DFT results

a Si dangling bond with one O and two Si back-bonds near the interface of SiO2 on Si(001) (model 3) (0.7 Å into the Si from interface 2, total charge -1, reaction: Si-H → H in one of that atom's back bonds) was studied in r2SCAN (remark: one path at one site in one model; a carrier stays in the bands, so the reacting atoms have another charge; the same calculation in HSE06 missed its lab check), where its forward barrier equals 1.87 eV, its reverse barrier equals 0.05 eV and its reaction energy (final less initial state) equals 1.81 eV.